| crystal | space group | method | result |
|---|---|---|---|
| cubic NiHf3 | No. 223 | DFT-r2SCAN | unscreened plasma energy of free electrons 4.19 eV; lowest plasmon 16.11 eV; plasmonic quality −ε1/ε2 at 633 nm 0.28; sunlight absorbed by an opaque piece 36 %; daylight through a 10 nm film 17 %; mean interband ε2 from 800 to 2500 nm 43 |
| tetragonal ZnPdBaSi2 | No. 119 | DFT-r2SCAN | unscreened plasma energy of free electrons 4.90 eV; least unscreened plasma energy over polarisations 4.73 eV; lowest plasmon 12.54 eV; sunlight absorbed by an opaque piece 48 %; daylight through a 10 nm film 34 %; width of hyperbolic range 0.00 eV |
| hexagonal IrMg3Ca2 | No. 194 | DFT-r2SCAN | unscreened plasma energy of free electrons 3.34 eV; lowest plasmon 11.24 eV; plasmonic quality −ε1/ε2 at 633 nm 0.52; sunlight absorbed by an opaque piece 34 %; daylight through a 10 nm film 29 %; width of hyperbolic range 0.00 eV |
| CsTlPbBi2 | I-4m2 | r²SCAN+rVV10 | unscreened plasma energy of free electrons 2.02 eV; least unscreened plasma energy over polarisations 1.89 eV; lowest plasmon 9.39 eV; sunlight absorbed by an opaque piece 54 %; daylight through a 10 nm film 24 %; width of hyperbolic range 0.00 eV |
| tetragonal Zn5Mn4 | No. 139 | DFT-r2SCAN | unscreened plasma energy of free electrons 4.30 eV; least unscreened plasma energy over polarisations 3.85 eV; lowest plasmon 13.30 eV; sunlight absorbed by an opaque piece 42 %; daylight through a 10 nm film 21 %; width of hyperbolic range 0.00 eV |
| Sc3RhAl3Si2 | P-62m | DFT-r2SCAN | unscreened plasma energy of free electrons 2.79 eV; lowest plasmon 16.43 eV; sunlight absorbed by an opaque piece 50 %; daylight through a 10 nm film 23 %; width of hyperbolic range 0.00 eV; mean interband ε2 from 800 to 2500 nm 18 |
| ThRuSi3 | I4mm | DFT-r2SCAN | unscreened plasma energy of free electrons 3.74 eV; least unscreened plasma energy over polarisations 3.56 eV; lowest plasmon 17.18 eV; sunlight absorbed by an opaque piece 46 %; daylight through a 10 nm film 19 %; width of hyperbolic range 0.00 eV |
| rhombohedral W6SrS8 | No. 148 | DFT-r2SCAN | unscreened plasma energy of free electrons 1.34 eV; least unscreened plasma energy over polarisations 1.28 eV; lowest plasmon 19.87 eV; sunlight absorbed by an opaque piece 67 %; daylight through a 10 nm film 42 %; width of hyperbolic range 0.00 eV |
| Sr2Ag2Sn3 | Cmcm | DFT-r2SCAN | unscreened plasma energy of free electrons 3.32 eV; least unscreened plasma energy over polarisations 2.57 eV; lowest plasmon 11.49 eV; sunlight absorbed by an opaque piece 51 %; daylight through a 10 nm film 22 %; width of hyperbolic range 0.00 eV |
| tetragonal Al4Au8Sr | No. 139 | DFT-r2SCAN | unscreened plasma energy of free electrons 5.37 eV; least unscreened plasma energy over polarisations 5.23 eV; plasmonic quality −ε1/ε2 at 633 nm 0.94; sunlight absorbed by an opaque piece 26 %; daylight through a 10 nm film 28 %; width of hyperbolic range 0.00 eV |
| hexagonal Hf5Mg | No. 189 | DFT-r2SCAN | unscreened plasma energy of free electrons 2.36 eV; least unscreened plasma energy over polarisations 2.11 eV; lowest plasmon 15.19 eV; plasmonic quality −ε1/ε2 at 633 nm 0.04; sunlight absorbed by an opaque piece 42 %; daylight through a 10 nm film 22 % |
| MoMnB3 | Cmcm | DFT-r2SCAN | unscreened plasma energy of free electrons 4.89 eV; least unscreened plasma energy over polarisations 3.54 eV; plasmonic quality −ε1/ε2 at 633 nm 0.16; sunlight absorbed by an opaque piece 37 %; daylight through a 10 nm film 19 %; width of hyperbolic range 0.00 eV |